Simulation summary

Si dangling bond (Si_3≡Si•) with added F near the Al2O3/Si(001) interface, 0.9 Å deep in Si, interface 1, top Al2O3/Si(001) interface | HSE06 (remark: one site in one model; the site was built around H, so may be tight; a lower structure may be missing; the passivant also bonds to other atoms; not checked against measurements) | Eb (positive if bound) vs. F_i at a depth of 8.0 Å in Si, at EF = Ev(Si) 2.04 eV | binding energy relative to interstitial F at a depth of 8.0 Å in the Si (positive if bound) with the Fermi level at Si midgap 2.65 eV | energy gained on trapping F from an interstitial site 8.0 Å deep in the Si with EF at the bottom of the Si conduction band 2.08 eV